compound & system & theory & heat of solution of Rh on Nb's site [eV] & heat of solution of Rh on Nb's site at saturation [eV] & change of volume by one atom of Rh on Nb's site [Å³] & binding energy of Rh on Nb's site with a vacancy [eV] \\
\hline
C40 NbSi₂ & isolated Rh impurity & r²SCAN & -0.54 & 1.18 & -4.7 & 0.79 \\